## cubic tungsten in Im3̄m, No. 229, hydrogen interstitial (Hᵢ)
LAK + defect scattering theory results
residual resistivity in the dilute limit: 0.513 μΩ cm per at.%

## tetragonal tantalum trialuminide in I4/mmm, No. 139, chlorine interstitial (Clᵢ), D0₂₂ phase
r2SCAN + defect scattering theory results
remark: not checked against measurements; only the initial slope, as a whole at.% may add far less; spin-orbit coupling would change it; another form has nearly the same energy
residual resistivity in the dilute limit (averaged over directions): 35.6 μΩ cm per at.%
residual resistivity in the dilute limit (along a): 27.1 μΩ cm per at.%
residual resistivity in the dilute limit (along c): 52.7 μΩ cm per at.%

## cubic IrAl in Pm3̄m, No. 221, copper substitutional on iridium (Cu_Ir)
LAK + defect scattering theory results
remark: not checked against measurements; spin-orbit coupling would change it
residual resistivity in the dilute limit: 5.06 μΩ cm per at.%

## cubic gold in Fm3̄m, No. 225, substitutional germanium atom (Ge_Au)
LAK + defect scattering theory results
residual resistivity in the dilute limit: 5.91 μΩ cm per at.%